| formula | space group | system | functional | remark | log10 of the solubility in F atoms per host atom (100 °C) | log10 of the solubility in F atoms per host atom (400 °C) | log10 of the solubility in F atoms per host atom (800 °C) |
|---|---|---|---|---|---|---|---|
| diniobium nitride | P-31m, No. 162 | point defect F_i, under 1 bar each of HF and H2, if no compound forms | r2SCAN+rVV10 on rescaled r2SCAN geometries | not checked against measurements | -29.9 | -18.9 | -13.6 |